First-principles data

Co substituting for Mo at the (114)[1-10] symmetric tilt grain boundary in C11b MoSi2, one solute atom per 0.81 nm²; DFT-r2SCAN (remark: not checked against measurements); segregation energy from a substitutional site in bulk MoSi2 (negative if bound) (most stable site) -1.74 eV